When one N2 molecule in Si44N62H26 model of a-SiN:H with 20% hydrogen content (at one cell's bottleneck, in a ring of 6 Si and 6 N atoms, centred 1.07 Å from the nearest atom of the undisturbed glass, closest contact N to H 2.14 Å) is calculated with transition-state theory on r2SCAN+rVV10 (remark: not checked against measurements; the glass is a bond-switching model; for the intact gas, which may also react with the glass; uncertain by an order of magnitude or more; a real film may be far more permeable), the log10(P in mol/m/s/Pa) for the given cell, dilute-gas regime, 25 °C is -77.6, the log10(P in mol/m/s/Pa) for the given cell, dilute-gas regime, 200 °C is -54.6 and the log10(P in mol/m/s/Pa) for the given cell, dilute-gas regime, 400 °C is -42.8.
We ran HSE06 (partly with r2SCAN force constants) + T-matrix and Boltzmann transport on H_i in cubic boron nitride (neutral, 1 unpaired electron, 1e20 defects/cm³) (remark: the same calculation in r2SCAN missed its lab check; leaves out scattering by the defect's spin or reorientation; from a small supercell, whose images affect the defect strongly) and found that its phononic thermal conductivity kph at 200 K is 1160 W/m-K, its phononic thermal conductivity kph at 400 K is 438 W/m-K and its phononic thermal conductivity kph at 600 K is 335 W/m-K.